Computed values

gaseous TiH3Cl⁻, doublet, anion of: chlorotrihydridotitanium; ωB97X-D3(BJ); r(Ti-H) (center to ligand) 1.781 Å; interatomic distance d(Ti-Cl) 2.327 Å; smallest Cl–Ti–H bond angle 105 deg; widest angle at titanium between Ti–Cl and Ti–H bonds 117 deg; smallest H–Ti–H bond angle 102 deg; largest H–Ti–H bond angle 111 deg
gaseous TiH3(SH), name: trihydrido(sulfanyl)titanium; ωB97X-D3(BJ); r(Ti-H) (center to ligand) 1.686 Å; interatomic distance d(Ti-S) 2.244 Å; smallest H–Ti–H bond angle 109 deg; largest H–Ti–H bond angle 111 deg; H–Ti–S interatomic angle 109 deg